Computed values

Task: estimate the HSE06+rVV10 on r2SCAN+rVV10 geometries result for one Hf atom on free-standing monolayer 1T-PtS2 with one S vacancy in the upper face (where it lands from above, in a periodic sheet of 47 atoms).
Answer: highest filled level relative to the vacuum (on the atom's side) -6.27 eV and lowest empty level relative to the vacuum (on the atom's side) -4.02 eV

Q: What does r2SCAN+rVV10 give for single Ag atom on S-deficient freestanding monolayer 1H-MoS2, two neighbouring S atoms removed from the top surface (relaxed adsorption geometry, approach from above, periodic sheet of 79 atoms)?
A: The highest filled level relative to the vacuum (on the atom's side) is -5.14 eV and the lowest empty level relative to the vacuum (on the atom's side) is -4.76 eV.

Q: What does r2SCAN+rVV10 give for one Cr atom on unsupported monolayer 1H-MoS2 with a 21.8° tilt boundary of pentagon-heptagon pairs, S-S bonded (as-landed position, N_sheet = 120 with PBC) (remark: the cell has a second, opposite boundary)?
A: The highest filled level relative to the vacuum (on the atom's side) is -5.50 eV and the lowest empty level relative to the vacuum (on the atom's side) is -5.43 eV.

Task: estimate the HSE06+rVV10 on r2SCAN+rVV10 geometries result for one W atom on unsupported 1H-MoS2 monolayer with three S columns removed around a single ring (as-landed position, N_sheet = 75 with PBC).
Answer: highest filled level relative to the vacuum (on the atom's side) -5.90 eV and lowest empty level relative to the vacuum (on the atom's side) -4.70 eV

Q: What does HSE06+rVV10 on r2SCAN+rVV10 geometries give for one iridium atom on an unsupported hexagonal BN monolayer with a 21.8° tilt boundary of five- and seven-membered rings, with B-B bonds (relaxed adsorption geometry, approach from above, periodic sheet of 96 atoms) (remark: the cell has a second, opposite boundary)?
A: The highest filled level relative to the vacuum (on the atom's side) is -5.79 eV and the lowest empty level relative to the vacuum (on the atom's side) is -3.03 eV.

Q: What does HSE06+rVV10 on r2SCAN+rVV10 geometries give for one Ga atom on free-standing monolayer h-BN with a six-atom hole (one ring) (as-landed position, N_sheet = 66 with PBC)?
A: The highest filled level relative to the vacuum (on the atom's side) is -5.79 eV and the lowest empty level relative to the vacuum (on the atom's side) is -4.03 eV.

Q: What does HSE06+rVV10 on r2SCAN+rVV10 geometries give for one vanadium atom on an unsupported 1T-HfS2 monolayer with two sulfur vacancies, one on each side, at the closest possible distance (as-landed position, N_sheet = 46 with PBC) (remark: the spin state depends on the k-mesh)?
A: The highest filled level relative to the vacuum (on the atom's side) is -4.96 eV and the lowest empty level relative to the vacuum (on the atom's side) is -4.64 eV.

Task: estimate the r2SCAN+rVV10 result for single Li atom on freestanding pristine hexagonal bilayer SiO2 (as-landed position, N_sheet = 84 with PBC).
Answer: highest filled level relative to the vacuum (on the atom's side) -2.52 eV and lowest empty level relative to the vacuum (on the atom's side) -2.15 eV